Simulation summary

[HSE06 hybrid DFT] alpha-alumina, Ir_Al defect, most stable geometry for each charge state (remark: the supercell may bias an open shell's anisotropy; not checked against measurements): ε(+2/+1) − E_VBM at ΔV/V = -1.5% (hydrostatic) = 1.066 eV, ε(+2/+1) − E_VBM at ΔV/V = +1.5% (hydrostatic) = 1.130 eV, thermodynamic transition level ε(+2/+1) relative to the valence band maximum under -2% biaxial strain in the (001) plane = 0.983 eV, thermodynamic transition level ε(+2/+1) relative to the valence band maximum under +2% biaxial strain in the (001) plane = 0.997 eV, (+2/+1) charge transition level above the VBM at -1% strain under uniaxial stress along [100], most favorable defect orientation = 1.098 eV, (+2/+1) charge transition level above the VBM at +1% strain under uniaxial stress along [100], most favorable defect orientation = 1.089 eV
[HSE06 hybrid DFT] 4H-SiC (space group P63mc), Ni on Si's site, in its lowest form at each charge (remark: not checked against measurements): ε(0/-1) − E_VBM at ΔV/V = -1.5% (hydrostatic) = 0.936 eV, ε(0/-1) − E_VBM at ΔV/V = +1.5% (hydrostatic) = 0.883 eV, thermodynamic transition level ε(0/-1) relative to the valence band maximum under -2% biaxial strain in the (001) plane = 0.970 eV, (0/-1) charge transition level above the VBM at -1% strain under uniaxial stress along [100], most favorable defect orientation = 0.920 eV, (0/-1) charge transition level above the VBM at +1% strain under uniaxial stress along [100], most favorable defect orientation = 0.893 eV
[HSE06 hybrid DFT] AlN (aluminum nitride), Mg_Al-O_N associate, most stable geometry for each charge state (remark: not checked against measurements): ε(+1/0) − E_VBM at ΔV/V = -1.5% (hydrostatic) = 0.094 eV, ε(+1/0) − E_VBM at ΔV/V = +1.5% (hydrostatic) = 0.123 eV, thermodynamic transition level ε(+1/0) relative to the valence band maximum under -2% biaxial strain in the (001) plane = 0.151 eV, thermodynamic transition level ε(+1/0) relative to the valence band maximum under +2% biaxial strain in the (001) plane = 0.053 eV, (+1/0) charge transition level above the VBM at -1% strain under uniaxial stress along [100], most favorable defect orientation = 0.119 eV, (+1/0) charge transition level above the VBM at +1% strain under uniaxial stress along [100], most favorable defect orientation = 0.096 eV
[HSE06 hybrid DFT] C (carbon) (space group Fd-3m), Os_C defect, most stable geometry for each charge state: ε(0/-1) − E_VBM at ΔV/V = -1.5% (hydrostatic) = 5.120 eV, ε(0/-1) − E_VBM at ΔV/V = +1.5% (hydrostatic) = 5.064 eV, charge transition level ε(0/-1) relative to the VBM at -2% biaxial strain in the (001) plane, most favorable defect orientation = 4.984 eV, (0/-1) charge transition level above the VBM at -1% strain under uniaxial stress along [110], most favorable defect orientation = 5.033 eV, (0/-1) charge transition level above the VBM at +1% strain under uniaxial stress along [110], most favorable defect orientation = 4.983 eV
[HSE06 hybrid DFT] GaN (gallium nitride), Ag_i defect, most stable geometry for each charge state (remark: not checked against measurements): ε(+2/+1) − E_VBM at ΔV/V = -1.5% (hydrostatic) = 0.227 eV, ε(+2/+1) − E_VBM at ΔV/V = +1.5% (hydrostatic) = 0.260 eV, thermodynamic transition level ε(+2/+1) relative to the valence band maximum under -2% biaxial strain in the (001) plane = 0.100 eV, thermodynamic transition level ε(+2/+1) relative to the valence band maximum under +2% biaxial strain in the (001) plane = 0.231 eV, (+2/+1) charge transition level above the VBM at -1% strain under uniaxial stress along [100], most favorable defect orientation = 0.179 eV, (+2/+1) charge transition level above the VBM at +1% strain under uniaxial stress along [100], most favorable defect orientation = 0.228 eV
[HSE06 hybrid DFT] monoclinic HfO2 (space group P21/c), interstitial N next to interstitial N, in its lowest form at each charge (remark: not checked against measurements): ε(+4/+2) − E_VBM at ΔV/V = -1.5% (hydrostatic) = 1.065 eV, ε(+4/+2) − E_VBM at ΔV/V = +1.5% (hydrostatic) = 1.017 eV, thermodynamic transition level ε(+4/+2) relative to the valence band maximum under -2% biaxial strain in the (001) plane = 0.998 eV, thermodynamic transition level ε(+4/+2) relative to the valence band maximum under +2% biaxial strain in the (001) plane = 1.139 eV, (+4/+2) charge transition level above the VBM at -1% strain under uniaxial stress along [100] = 1.026 eV, (+4/+2) charge transition level above the VBM at +1% strain under uniaxial stress along [100] = 1.042 eV
[HSE06 hybrid DFT] zincblende SiGe (space group F-43m), B_Ge-H_i associate, ordered phase of the alloy, minimum-energy defect configuration at each q (remark: the pair may not be bound; not checked against measurements): ε(0/-2) − E_VBM at ΔV/V = -1.5% (hydrostatic) = 0.920 eV, ε(0/-2) − E_VBM at ΔV/V = +1.5% (hydrostatic) = 0.997 eV, charge transition level ε(0/-2) relative to the VBM at -2% biaxial strain in the (001) plane, most favorable defect orientation = 0.784 eV, (0/-2) charge transition level above the VBM at -1% strain under uniaxial stress along [110], most favorable defect orientation = 0.880 eV, (0/-2) charge transition level above the VBM at +1% strain under uniaxial stress along [110], most favorable defect orientation = 0.939 eV
[HSE06 hybrid DFT] hexagonal La2O3 (space group P-3m1), Ge on La's site, in its lowest form at each charge (remark: not checked against measurements): ε(-1/-3) − E_VBM at ΔV/V = -1.5% (hydrostatic) = 4.603 eV, ε(-1/-3) − E_VBM at ΔV/V = +1.5% (hydrostatic) = 4.486 eV, thermodynamic transition level ε(-1/-3) relative to the valence band maximum under -2% biaxial strain in the (001) plane = 4.819 eV, thermodynamic transition level ε(-1/-3) relative to the valence band maximum under +2% biaxial strain in the (001) plane = 4.159 eV, (-1/-3) charge transition level above the VBM at -1% strain under uniaxial stress along [100], most favorable defect orientation = 4.526 eV, (-1/-3) charge transition level above the VBM at +1% strain under uniaxial stress along [100], most favorable defect orientation = 4.501 eV